{"formula": "diamond-cubic germanium", "case": "interstitial Mn atom (Mn_i), at the measured lattice, charge +1, spin 2, about C3v symmetry, nucleus: Mn with 10 Ge at 2.46 to 2.89 Å, part of the defect and with the most spin", "xc": "HSE06", "remark": "not checked against measurements", "⁵⁵Mn quadrupole coupling constant C_Q [MHz]": -50.0, "η_EFG": 0.00}
{"formula": "hexagonal gallium nitride", "case": "Ga-site Mn adjacent to a Ga vacancy (Mn_Ga–V_Ga), charge +1, spin 2, about C1 symmetry, nucleus: Mn with 4 N at 1.68 to 1.86 Å, part of the defect and with the most spin", "xc": "r2SCAN on HSE06 geometries", "remark": "not checked against measurements; a state with opposed spins is lower; the ground state is unsure", "⁵⁵Mn quadrupole coupling constant C_Q [MHz]": -26.8}